Simulation summary

| Crystal | System | Functional | Remark | Ionisation energy (from the bulk band edge, polarization's positive face) [eV] | Ionisation energy (from the bulk band edge, polarization's negative face) [eV] |
|---|---|---|---|---|---|
| unsupported (001) nanosheet comprising 2 cationic layers of orthorhombic Pca21-HfO2 | polar axis along c, 2 H2O adsorbed on each surface per 26 Å² cell | one-shot HSE06 on r2SCAN+rVV10 orbitals and geometries | this method missed its lab check; it may have no barrier to the lower form; sensitive to the arrangement of H; only metastable; the k-mesh can miss a band edge | 6.24 | 6.63 |